Simulation summary

1. Zn(NH₃)CO₃ (Pna2₁, No. 33): r²SCAN+rVV10 nearest-neighbour bond length d(N–H) 1.02 Å, nearest-neighbour bond length d(C–O) 1.27 Å, nearest-neighbour bond length d(Zn–O) 1.95 Å
2. D8m Cr₅Si₃: r2SCAN first-neighbor distance r(Cr–Cr) 2.32 Å, first-neighbor distance r(Si–Si) 2.32 Å, nearest-neighbour bond length d(Cr–Si) 2.43 Å
3. ordered Zr₀.₅Ti₀.₅Fe (P4/mmm, No. 123): r2SCAN unscreened Drude plasma energy 5.62 eV, lowest plasmon energy 14.83 eV, α_s (opaque sample) 43 %, daylight transmission at 10 nm thickness 25 %, hyperbolic bandwidth 0.00 eV, average interband ε₂ between 800 and 2500 nm 24
4. Na3VO2(HIO6)·5H2O (P-1): r²SCAN+rVV10 E above hull 0.0 meV atom⁻¹, cohesive energy 3.84 eV per atom, ρ 2.79 g/cc, E_form (SOC) -1.339 eV per atom
5. TlAsF4 (C2): r2SCAN electron effective mass m* 1.40 m_0
6. AuZnGa₄ (P222, No. 16): r2SCAN calculated band gap with SOC 0.00 eV
7. Y4Ge7 (C2221): r2SCAN density of states at the Fermi energy 0.29 per eV per atom
8. RbAuF₆ (R-3, No. 148): HSE06 calculated direct gap E_g^dir 4.52 eV, calculated band gap with SOC 4.48 eV, calculated lowest direct energy gap with spin–orbit effects 4.50 eV
9. Mg₂Ta₂VO₈ (C2/c, No. 15): r²SCAN+U B/G 2.21, longitudinal wave speed c_L 6.08 km s⁻¹, shear sound velocity 3.23 km s⁻¹, average sound velocity 3.61 km s⁻¹, characteristic Debye temperature Θ 480 K, minimum lattice thermal conductivity 1.4 W/(m K)
10. Ba₄SrAu₂O₈ (I4/mmm, No. 139): GW (G0W0@r²SCAN) calculated E_g 3.23 eV
11. MnZr₂Se₄ (C2/m, No. 12): r2SCAN shear elastic modulus 38.4 GPa, Young's modulus 95.7 GPa, Poisson ratio (ν) 0.25, ρ 5.89 g/cc, K 62.8 GPa, universal anisotropy 0.31
12. V₆AuSn (Amm2, No. 38): r2SCAN elastic constant C44 85.0 GPa, elastic constant C55 32.7 GPa, elastic constant C66 69.0 GPa
13. Y5Al4 (C2/m): r2SCAN calculated E_g 0.00 eV
14. BaSeS₃ (Pnma, No. 62): r²SCAN+rVV10 average Bader charge of Ba 1.54 e, average Bader charge of Se 0.62 e, average Bader charge of S -0.72 e
15. C₁₇H₁₃F₄NOS (P-1, No. 2): r²SCAN+rVV10 magnitude of e²qQ/h at the N site 4.56 MHz, max. NQR freq. (N) 3.58 MHz, V_zz at the S nucleus -24.8 ×10²¹ V/m², EFG asymmetry parameter η at the S site 0.78, magnitude of e²qQ/h at the S site 41.6 MHz, max. NQR freq. (S) 22.8 MHz
16. ZrTaRu (Cmcm, No. 63): r2SCAN V_zz at the Zr nucleus 1.96 ×10²¹ V/m², EFG asymmetry parameter η at the Zr site 0.53, magnitude of e²qQ/h at the Zr site 8.36 MHz, max. NQR freq. (Zr) 2.39 MHz, V_zz at the Ta nucleus -9.68 ×10²¹ V/m², EFG asymmetry parameter η at the Ta site 0.61
17. InTi₅S₈ (C2/m, No. 12): r2SCAN volume per atom 18.8 Å3/atom
18. Ca₃Rh₃Si₂ (Pnma, No. 62): r2SCAN volume per atom 19.8 Å3/atom
19. RbCaGaTe3 (Cmcm): r²SCAN+rVV10 calculated lowest direct energy gap with spin–orbit effects 0.76 eV
20. La7CoCl12 (R-3): r²SCAN+rVV10 effective mass of electrons in the (001) plane 18 m_0, conduction-band effective mass along c 7.1 m_0
21. Mg₈AgIn₂ (P4/mmm, No. 123): r2SCAN hyperbolic bandwidth 0.00 eV, average interband ε₂ between 800 and 2500 nm 59
22. HfZrRh (Cmcm, No. 63): r2SCAN 5d orbital population per Hf atom (occupied states) 2.9, occupied Hf 5d band centre relative to E_F -1.95 eV, 4d orbital population per Zr atom (occupied states) 3.1, occupied Zr 4d band centre relative to E_F -1.90 eV, 4d orbital population per Rh atom (occupied states) 8.3, occupied Rh 4d band centre relative to E_F -3.10 eV
23. C₉H₁₈N₄O₆ (P1, No. 1): r²SCAN+rVV10 elastic constant C45 -2.5 GPa, elastic constant C46 -1.0 GPa, elastic constant C56 2.7 GPa
24. NaLiS (Pnma): HSE06 calculated direct gap E_g^dir 4.35 eV, calculated band gap with SOC 4.34 eV